Computed values

H2O adsorbed on Sc/Si-terminated ScSi(010) (axes c < a < b) by r2SCAN+rVV10//rev-vdW-DF2 (remark: the same calculation in rev-vdW-DF2 missed its lab check on binding energies) => harmonic Gibbs free energy of adsorption at 10 Pa and 200 °C 0.14 eV, harmonic Gibbs free energy of adsorption at 10 Pa and 300 °C 0.34 eV, harmonic Gibbs free energy of adsorption at 10 Pa and 400 °C 0.55 eV
Y + Cs system (two neutral atoms in free space), lowest-energy electronic solution found, classical scattering integral over the repulsive part of the pair potential, energy as E_CM by scalar-relativistic CCSD(T) (remark: not checked against measurements; less sure, as one determinant describes the pair poorly) => momentum transfer cross-section σ_mt at a collision energy of 100 eV 6.14 Å², momentum transfer cross-section σ_mt at a collision energy of 300 eV 3.69 Å², momentum transfer cross-section σ_mt at a collision energy of 1000 eV 1.93 Å², momentum transfer cross-section σ_mt at a collision energy of 3000 eV 1.03 Å²
N₂O adsorbed on OH-terminated amorphous Al₂O₃ (7.2 OH nm⁻²), non-dissociative adsorption, θ = 0.90 nm⁻² by r2SCAN+rVV10 (remark: one small patch, and a learned potential made the glass; the surface is metastable, as it has a lower form) => shortest O-H···N hydrogen bond length, from surface H to acceptor N 2.22 angstrom, largest adsorption-induced change in N-N bond length -0.003 angstrom, maximum change in N–O bond length upon adsorption -0.001 angstrom
wurtzite GaN with 25% In on the cation sublattice, fully relaxed, single Ga₃₆In₁₂N₄₈ SQS, single domain by r2SCAN meta-GGA (remark: not checked against measurements) => 33 component of the piezoelectric stress tensor e 0.88 C/m², 31 component of the piezoelectric stress tensor e -0.47 C/m², 15 component of the piezoelectric stress tensor e -0.32 C/m², substrate-clamped piezoelectric coefficient (e31,f) -0.72 C/m²
low-density amorphous structure of InGaZnO₄ at 4.75 grams per cubic centimetre, Ga atom (bonded to 4 O at 1.81 to 1.95 Å) (the higher in coupling of 2 such), sample 4, generated by quenching, no defect introduced by r2SCAN meta-GGA (remark: such values missed their lab check; a learned potential made the glass) => ⁷¹Ga QCC (C_Q) 24.1 MHz, electric field gradient asymmetry parameter 0.80
gas-phase dissociative electron attachment e⁻ + InMe(iBu) → In(iBu) + CH3⁻ by PBE0-D3(BJ)//ωB97X-D3(BJ) (remark: not checked against measurements) => thermochemical threshold at 0 K 1.24 eV
β-Si3N4(0001) with 6.0 OH and 6.0 NH per nm², after replacing 0.7 OH per nm² by Cl, reaction OH(surface) + HCl(g) → Cl(surface) + H2O(g), 1.50 nm² cell by HSE06//r2SCAN+rVV10 (remark: not checked against measurements; the starting surface has a lower form) => coverage-averaged reaction energy, 0 → this coverage 0.32 eV
gaseous Si(OH)(OEt)3, name: triethoxy(hydroxy)silane by binary-encounter-Bethe (BEB) theory on Hartree-Fock orbitals with an ωB97M-V threshold (remark: not checked against measurements) => peak electron-impact TICS 23.8 Å², electron kinetic energy at the ionisation cross-section peak (E_peak) 85 eV